DFT results

[r2SCAN+rVV10] a single Pt adatom on Cu(110) under 1.5% of biaxial tension: distance to the nearest Cu atom (at its lowest site) = 2.43 Å, height above the clean surface's outermost atom (at its lowest site) = 1.20 Å, Bader charge (at its lowest site) = -0.60 e, magnitude of its Hirshfeld spin moment (at its lowest site) = 0.00 μB